DFT results

Pd₄AuCu₃ (P4/mmm, No. 123), Zn_Cu (site 2 of 3), on 1 of 12 sublattice sites
functional: DFT (PBEsol)
energy of substitution: -1.14 eV

MoSi2-type Au₂Al (I4/mmm, No. 139), Pt_Al, on 1 of 9 sublattice sites
functional: DFT (r2SCAN)
remark: doubtful: it includes the strain energy of another functional's geometry
energy of substitution: 1.11 eV

CsCeCdSe3 (Cmcm), Rb substituting for Cs, 1 in 6
functional: SevenNet-0 (machine-learned potential)
energy of substitution: 0.13 eV

Hf₃Pt₄Si₄ (C2/m, No. 12), Ni_Si (next to 3 Hf and 6 Pt), on 1 of 12 sublattice sites
functional: DFT (PBEsol)
energy of substitution: 1.55 eV

Pd₃NiGa₄ (R3, No. 146), Au_Ni, on 1 of 4 sublattice sites
functional: DFT-LDA
remark: doubtful: it includes the strain energy of another functional's geometry
energy of substitution: -0.01 eV

In₃Al₂N₃P₂ (Cm, No. 8), Pb_In (site 2 of 3), on 1 of 9 sublattice sites
functional: optB86b-vdW
remark: doubtful: it includes the strain energy of another functional's geometry
energy of substitution: 1.75 eV

TiTaCo₂Al₄ (P4mm, No. 99), vanadium incorporated on the Ta sublattice, on 1 of 4 sublattice sites
functional: DFT (r2SCAN)
energy of substitution: 0.19 eV

TiNb₈ (I4/mmm, No. 139), Ta_Nb (next to 6 Nb and 2 Ti), on 1 of 24 sublattice sites
functional: DFT (PBEsol)
energy of substitution: 0.01 eV